Calculated properties

Compound, Symmetry, Case, Theory, Remark, Result, measured
TaV₄Mo, #65, -, DFT-r2SCAN, -, calculated band gap 0.00 eV, -
BeCu4S5, R3m, +1% biaxial strain in the (11-20) plane, DFT-PBEsol, -, volume 16.5 Å³/atom, -
TeSe, P1, +0.5% uniaxial strain along [100], PBEsol+D3(BJ), -, calculated band gap 0.70 eV, "unstrained Se0.5Te0.5 (alloy, P3121): optical gap 0.75 eV (approximate, nominal composition, optical absorption)"
Cs₂InI₅, #123, -, DFT-PBEsol, without LO-TO splitting, highest zone-center phonon frequency 149 cm-1, -